When Fe on Ge's site in rutile GeO2 (P42/mnm) (charge +1, spin 3/2, about D2h symmetry, nucleus: Fe with 6 O at 1.84 to 1.88 Å, part of the defect and with the most spin) is calculated with DD-PBE0 on HSE06 geometries, the N↑ − N↓ in the atom's Voronoi cell is 2.863 electrons.
When gaseous Ir(N2) (name: (dinitrogen)iridium) is calculated with G0W0@ωB97X-D3(BJ)//ωB97X-D3(BJ) (remark: not checked against measurements), the BE of occupied level 7 (levels counted from the highest, degeneracies grouped) is 16.4 eV, the BE of occupied level 8 (levels counted from the highest, degeneracies grouped) is 20.7 eV and the BE of occupied level 9 (levels counted from the highest, degeneracies grouped) is 34.3 eV.
When a short-circuited W(110)/Hf₀.₅Zr₀.₅O₂(001)/W(110) capacitor with a polar Pca2_1 film (8 cation planes thick, ordered alloy, bcc W strained to fit the film, single domain, polarization counted from cubic fluorite, with Ge in place of all the outermost cations at its top interface) is calculated with PBEsol on r2SCAN+rVV10 geometries (remark: not checked against measurements; an interface reacted), the polarisation-induced change in mean electron barrier Δφ_n (both interfaces, up state minus down state) is -0.86 eV and the areal energy difference ΔE/A (polarised up minus polarised down) is -0.09 J/m².
When a Na atom occupying a Ga lattice site in β-Ga₂O₃ (C2/m) (Ga site with 6 O ligands, mean bond length 2.00 Å, net spin moment 2 μB when the charge is +2 and 1 μB when it is +1) is calculated with HSE06 (remark: such energies were too low in their lab check), the classical (Franck-Condon) emission energy for radiative electron capture at charge +2 is 2.48 eV.
When an In atom (bonded to 6 O at 2.08 to 2.60 Å) in non-crystalline In–Ga–Zn oxide with [In]:[Ga]:[Zn] = 10:1:1 (no defects, quench #6) is calculated with r2SCAN (remark: such values missed their lab check, which had only other elements; a learned potential made the glass; the sign means little, as η is near 1), the ¹¹⁵In nuclear quadrupole coupling constant (C_Q) is -199 MHz and the electric field gradient asymmetry parameter is 0.92.
We ran DD-PBE0 on HSE06 geometries on Fe on Si's site in 3C-SiC (F-43m) (3C polytype, charge +2, spin 1, about Td symmetry, nucleus: Si with 4 C at 1.87 to 1.92 Å, 3.11 Å from the atom with the most spin, mean of 12 alike) (remark: may be spin-contaminated) and found that its N↑ − N↓ in the atom's Voronoi cell is 0.012 electrons.
We ran r2SCAN+rVV10 on Al_2/m-HfO₂(-111) with 2.3 terminal OH/nm² and 2.3 bridging OH/nm² (energetically best arrangement flat on the substrate) and found that its r_min(Al-Al) within the cluster is 2.53 Å, its shortest bond length to surface O is 1.82 Å, its net atomic charge summed over the cluster, Bader method is 1.00 e, its cluster net spin magnetic moment from Hirshfeld analysis is 0.0 μB and its E_adh (vs. isolated cluster at its as-adsorbed geometry, positive if bound) is 3.06 eV.
When a C atom (bonded to 3 H and Si; one of 2 alike) of intact adsorbed SiMe2(NMe2)2 on adsorbate-free Cu(100) (adsorbate coverage of 0.99 per nm²) is calculated with r2SCAN ΔSCF on r2SCAN+rVV10 geometries (remark: not checked against measurements; the hole is probably overscreened in this small cell), the E_B(C 1s) + Φ(adsorbate-free surface) − E_B(C 1s, C bonded to 3 H and Si in SiMe2(NMe2)2 gas) is -0.12 eV and the final-state (screening) part of the C 1s shift (relative to C bonded to 3 H and Si in gaseous SiMe2(NMe2)2, after adding the adsorbate-free surface's work function) is -1.92 eV.